First-principles data

| crystal | space group | theory | length of lattice vector a [angstrom] | c lattice constant [angstrom] | crystal density [g/cm³] | average nearest-neighbor distance [angstrom] |
|---|---|---|---|---|---|---|
| rhombohedral ordered PbS$_{0.8}$Se$_{0.2}$ | R$\bar{3}$m, No. 166 | r²SCAN | 4.253 | 52.08 | 7.591 | 2.999 |